Computed values

AgCuLi2O4Sr2 (space group C2, No. 5) / HSE06 / Cu–neighbour distance averaged over the 2 closest atoms 1.821 Å / Ag–neighbour distance averaged over the 2 closest atoms 2.122 Å
Bi4CdCuS8 (space group C2/m, No. 12) / r2SCAN / Cu–neighbour distance averaged over the 2 closest atoms 2.273 Å / Cd–neighbour distance averaged over the 2 closest atoms 2.554 Å
BiCu2O3 (space group P2_1/c, No. 14) / PBEsol / Cu–neighbour distance averaged over the 2 closest atoms 1.869 Å
FrNa2LiCu2P2 (space group C2/m) / HSE06 / Cu–neighbour distance averaged over the 2 closest atoms 2.245 Å / Li–neighbour distance averaged over the 2 closest atoms 2.455 Å
Ba8Cu3Au3Zn2 (space group Fmm2) / PBEsol / Cu–neighbour distance averaged over the 2 closest atoms 2.648 Å
CuFrLi2Na2P2 (space group C2/m, No. 12) / HSE06 / Cu–neighbour distance averaged over the 2 closest atoms 2.227 Å / Li–neighbour distance averaged over the 2 closest atoms 2.403 Å
Bi2CuS4 (space group C2/m, No. 12) / r2SCAN / Cu–neighbour distance averaged over the 2 closest atoms 2.263 Å
Cs4CuAg3O4 (space group Fmm2) / HSE06 / Cu–neighbour distance averaged over the 2 closest atoms 1.820 Å